The band of the bend of SiH bonded to three Si (4 modes per cell) at the reacting site after the step Si-H* + Hf(NEtMe)4 → Si-Hf(NEtMe)3* + HNEtMe on Si(100)-(2×1), with one H on each dimer atom (1.2 nm² cell) was studied in DFT (PBEsol) (remark: not checked against measurements; the product may have lower forms; rough, from few k-points), where its integrated IR absorption intensity per cell, summed over both in-plane polarisations equals 1200 km/mol.